First-principles data

With DFT (PBEsol), we obtain for Ca2TiNi3As4 [C222] a density of states N(E) averaged over approximately EF ± 0.4 eV of 0.492 states/eV per atom.
Calculations on a neutral cobalt-on-ruthenium antisite defect in MgRuCoSi (magnesium ruthenium cobalt silicide) [No. 216] (calculated in a cell of 32 atoms) with HSEsol yield a density of states N(E) averaged over approximately EF ± 0.4 eV of 0.225 states/eV per atom.